GGA-PBEsol gives a neutral Si vacancy (site 1 of 2) in NbSi2C3 (P3m1) (24-atom cell) (remark: doubtful) a density of states within about 0.4 eV of the Fermi energy of 0.394 states/eV per atom.

r²SCAN gives substitutional Hf in Nb (1-in-32 replacement) (remark: doubtful) a density of states within about 0.4 eV of the Fermi energy of 1.345 states/eV per atom.

LDA gives hexagonal MoNbSe2Te2 (P-6m2) (remark: doubtful) a density of states within about 0.4 eV of the Fermi energy of 0.513 states/eV per atom.

GGA-PBE predicts that O substituting for C (next to 6 Ta) in TaNbC2 (P-6m2) (1 in 16) has a density of states within about 0.4 eV of the Fermi energy of 0.249 states/eV per atom.

LDA gives cubic Ga7Pd3 (Im-3m) a density of states within about 0.4 eV of the Fermi energy of 0.251 states/eV per atom.

r²SCAN predicts that a B substitutional on C (site 1 of 3) in trigonal Ta5ZrC6 (P-3m1) (1-in-24 replacement) has a density of states within about 0.4 eV of the Fermi energy of 0.275 states/eV per atom.

rev-vdW-DF2 gives a Fe substitutional on W in hexagonal WNbS2Te2 (P-6m2) (1-in-4 replacement) a density of states within about 0.4 eV of the Fermi energy of 0.523 states/eV per atom, a spin polarization near the Fermi level of 9.25 %, a total magnetic moment per cell of 0.566 μB and a largest local spin magnetic moment μ_spin of 0.671 μB.

GGA-PBEsol predicts that a neutral Zr vacancy in HfZrCN (P4/mmm) (32-atom cell) has a density of states within about 0.4 eV of the Fermi energy of 0.196 states/eV per atom.

GGA-PBE gives Br substituting for S (next to 3 V) in WVS4 (P-6m2) (6.25% Br) a density of states within about 0.4 eV of the Fermi energy of 0.312 states/eV per atom.

RPBE gives an In substitutional on Pd in tetragonal PdIr2 (I4/mmm) (doped with 20% indium and biaxially strained by -0.8% in the (001) plane) a density of states within about 0.4 eV of the Fermi energy of 1.084 states/eV per atom.

GGA-PBE gives a neutral Ti-site vacancy in orthorhombic PdTiSi2 (Pmn21) (cell size N_atoms = 32) a density of states within about 0.4 eV of the Fermi energy of 0.444 states/eV per atom.

r2SCAN+rVV10 gives a neutral Si-on-W antisite (next to 2 Ge and 8 Si) in W2GeSi3 (Pm) (24-atom cell) a density of states within about 0.4 eV of the Fermi energy of 0.279 states/eV per atom.

r²SCAN gives an I substitutional on Te in pyrite-type RhTe2 (1-in-16 replacement) a density of states within about 0.4 eV of the Fermi energy of 0.595 states/eV per atom.

r²SCAN predicts that cubic AlMn3Ni4 (Im-3m) has a density of states within about 0.4 eV of the Fermi energy of 0.502 states/eV per atom, a spin polarization near the Fermi level of -34.92 % and a largest local spin magnetic moment μ_spin of 3.684 μB.

GGA-PBEsol gives neutral antisite Si on the Ge sublattice in rhombohedral ordered Sn0.25Ge0.125Si0.625 (R3m) (cell size N_atoms = 32) a density of states within about 0.4 eV of the Fermi energy of 0.082 states/eV per atom.

GGA-PBEsol predicts that neutral antisite Zn on the Pd sublattice (next to 3 La, 3 Pd and 6 Zn) in trigonal Zn5Pd5YLa (P3m1) (cell size N_atoms = 36) has a density of states within about 0.4 eV of the Fermi energy of 0.432 states/eV per atom.